DFT results

[ωB97X-D3(BJ)] vapor-phase conversion of Ga(CH₃)₃ and SiF₄ into Ga(CH₃)₂F and SiF₃CH₃ by exchange of ligands: activation entropy at 298 K and 1 bar (from separated reactants, singlet path) = -173.7 J/(mol K), zero-point contribution to the activation enthalpy (from separated reactants, singlet path) = 7.6 kJ/mol
[ωB97X-D3(BJ)] vapor-phase conversion of Pt(CH₃)₂(CO)₂ and SiCl(CH₃)₃ into Pt(CH₃)Cl(CO)₂ and Si(CH₃)₄ by exchange of ligands: activation entropy at 298 K and 1 bar (from separated reactants, singlet path) = -182.4 J/(mol K), zero-point contribution to the activation enthalpy (from separated reactants, singlet path) = 2.8 kJ/mol
[ωB97X-D3(BJ)] vapor-phase conversion of B(CH₃)₃ and GeH₄ into BH(CH₃)₂ and GeH₃CH₃ by exchange of ligands: activation entropy at 298 K and 1 bar (from separated reactants, singlet path) = -167.7 J/(mol K), zero-point contribution to the activation enthalpy (from separated reactants, singlet path) = 18.4 kJ/mol
[ωB97X-D3(BJ)] gas-phase formation of In(CH₃)₂(PH₂) and CH₄ from In(CH₃)₃ and PH₃ by protonolysis: activation entropy at 298 K and 1 bar (from separated reactants, singlet path) = -153.8 J/(mol K), zero-point contribution to the activation enthalpy (from separated reactants, singlet path) = 0.4 kJ/mol
[PBE0-D3(BJ)] the gas-phase reaction Al(Me-amd)(CH3)2 → Al(CH3NC(CH2)NCH3)(CH3) + CH4, Me-amd: N,N'-dimethylacetamidinate (remark: the same calculation in ωB97M-V missed its lab check on main-group barriers): activation entropy at 298 K and 1 bar (one step) = -38 J/(mol K)
[ωB97X-D3(BJ)] WOF₄(g) + (CH₃)₂NNH₂(g) → WO(CH₃N(CH₃)NH)F₃(g) + HF(g): activation entropy at 298 K and 1 bar (from separated reactants, singlet path) = -192.1 J/(mol K), zero-point contribution to the activation enthalpy (from separated reactants, singlet path) = -2.4 kJ/mol
[ωB97X-D3(BJ)] bimolecular oxidative-addition reaction between IrCl(CO)₂(g) and CH₃CH₂I(g) producing Ir(C₂H₅)ClI(CO)₂(g): activation entropy at 298 K and 1 bar (from separated reactants, singlet path) = -180.3 J/(mol K), zero-point contribution to the activation enthalpy (from separated reactants, singlet path) = -0.4 kJ/mol
[ωB97X-D3(BJ)] gas-phase formation of Pt(NH₂NH)F₅ and HF from PtF₆ and N₂H₄ by protonolysis: activation entropy at 298 K and 1 bar (from separated reactants, triplet path) = -125.3 J/(mol K), zero-point contribution to the activation enthalpy (from separated reactants, triplet path) = -3.6 kJ/mol